tetragonal Sr₄In₂N (I4₁/amd, No. 141) / DFT-r2SCAN (remark: has imaginary modes) / most negative vibrational frequency of the lattice -13 cm⁻¹ / frequency of the highest phonon mode 364 cm⁻¹
monoclinic Bi(TeO₃)F (P2₁/m, No. 11) / DFT-r2SCAN (remark: has imaginary modes) / most negative vibrational frequency of the lattice -42 cm⁻¹ / frequency of the highest phonon mode 811 cm⁻¹ / highest Γ-point LO phonon wavenumber 805 cm⁻¹
monoclinic CoRuF₅ (C2/c, No. 15) / r²SCAN+U (remark: has imaginary modes) / most negative vibrational frequency of the lattice -40 cm⁻¹ / frequency of the highest phonon mode 674 cm⁻¹ / highest Γ-point LO phonon wavenumber 674 cm⁻¹
orthorhombic AgAuF₃ (Pmmn, No. 59) / DFT-r2SCAN (remark: has imaginary modes) / most negative vibrational frequency of the lattice -45 cm⁻¹
monoclinic AgGa(SO₄)₂ (C2/m, No. 12) / DFT-r2SCAN (remark: has imaginary modes) / most negative vibrational frequency of the lattice -24 cm⁻¹ / frequency of the highest phonon mode 1293 cm⁻¹ / highest Γ-point LO phonon wavenumber 1293 cm⁻¹
La2Cu2O5 (Pbam) / DFT-r2SCAN (remark: has imaginary modes) / most negative vibrational frequency of the lattice -34 cm⁻¹ / frequency of the highest phonon mode 632 cm⁻¹ / highest Γ-point LO phonon wavenumber 632 cm⁻¹
tetragonal Bi₂ZnO₄ (P4₂/mbc, No. 135) / DFT-r2SCAN (remark: has imaginary modes) / most negative vibrational frequency of the lattice -48 cm⁻¹ / frequency of the highest phonon mode 698 cm⁻¹
rhombohedral NiBO₃ (R3̄c, No. 167) / r²SCAN+U (remark: has imaginary modes) / most negative vibrational frequency of the lattice -270 cm⁻¹
rhombohedral BaBi₂O₄ (R3̄m, No. 166) / r²SCAN+rVV10 (remark: has imaginary modes) / most negative vibrational frequency of the lattice -118 cm⁻¹ / frequency of the highest phonon mode 691 cm⁻¹ / highest Γ-point LO phonon wavenumber 691 cm⁻¹
hexagonal ScRh₆P₄ (P6̄, No. 174) / DFT-r2SCAN (remark: has imaginary modes) / most negative vibrational frequency of the lattice -10 cm⁻¹ / frequency of the highest phonon mode 470 cm⁻¹
MgNi2O4 (Cmcm) / r²SCAN+U (remark: has imaginary modes) / most negative vibrational frequency of the lattice -301 cm⁻¹
monoclinic BaSnNb₂O₈ (C2/m, No. 12) / DFT-r2SCAN (remark: has imaginary modes) / most negative vibrational frequency of the lattice -43 cm⁻¹ / frequency of the highest phonon mode 943 cm⁻¹ / highest Γ-point LO phonon wavenumber 943 cm⁻¹
monoclinic Gd₄TiO₄Se₄ (C2/m, No. 12) / DFT-r2SCAN (remark: has imaginary modes) / most negative vibrational frequency of the lattice -111 cm⁻¹ / frequency of the highest phonon mode 630 cm⁻¹
monoclinic LaBi₃Cr₄O₁₂ (Pm, No. 6) / r²SCAN+U (remark: has imaginary modes) / most negative vibrational frequency of the lattice -19 cm⁻¹ / frequency of the highest phonon mode 688 cm⁻¹
Na2ZnAlF7 (Imma) / DFT-r2SCAN (remark: has imaginary modes) / most negative vibrational frequency of the lattice -24 cm⁻¹ / frequency of the highest phonon mode 711 cm⁻¹ / highest Γ-point LO phonon wavenumber 711 cm⁻¹
BiIn2S4 (Imma) / r²SCAN+rVV10 (remark: has imaginary modes) / most negative vibrational frequency of the lattice -24 cm⁻¹ / frequency of the highest phonon mode 297 cm⁻¹
orthorhombic PbCu₂(SeO₃)₂Br₂ (Cmcm, No. 63) / DFT-r2SCAN (remark: has imaginary modes) / most negative vibrational frequency of the lattice -20 cm⁻¹ / frequency of the highest phonon mode 803 cm⁻¹
orthorhombic In₂VO₅ (Cmcm, No. 63) / r²SCAN+U (remark: has imaginary modes) / most negative vibrational frequency of the lattice -228 cm⁻¹ / frequency of the highest phonon mode 791 cm⁻¹
BaZrV2O8 (P-3m1) / DFT-r2SCAN (remark: has imaginary modes) / most negative vibrational frequency of the lattice -40 cm⁻¹ / frequency of the highest phonon mode 1006 cm⁻¹ / highest Γ-point LO phonon wavenumber 988 cm⁻¹
Rb2W2O7 (P21/c) / DFT-r2SCAN (remark: has imaginary modes) / most negative vibrational frequency of the lattice -17 cm⁻¹ / frequency of the highest phonon mode 985 cm⁻¹ / highest Γ-point LO phonon wavenumber 921 cm⁻¹
monoclinic MnSc₂TiO₆ (P2₁/c, No. 14) / r²SCAN+U (remark: has imaginary modes) / most negative vibrational frequency of the lattice -78 cm⁻¹ / frequency of the highest phonon mode 736 cm⁻¹ / highest Γ-point LO phonon wavenumber 735 cm⁻¹
AgPSe (Pnma) / DFT-r2SCAN (remark: has imaginary modes) / most negative vibrational frequency of the lattice -55 cm⁻¹
hexagonal Zr₆RuTe₂ (P6̄2m, No. 189) / DFT-r2SCAN (remark: has imaginary modes) / most negative vibrational frequency of the lattice -8 cm⁻¹ / frequency of the highest phonon mode 227 cm⁻¹
orthorhombic Cs₂KTiF₆ (Immm, No. 71) / r²SCAN+U (remark: has imaginary modes) / most negative vibrational frequency of the lattice -24 cm⁻¹ / frequency of the highest phonon mode 556 cm⁻¹ / highest Γ-point LO phonon wavenumber 556 cm⁻¹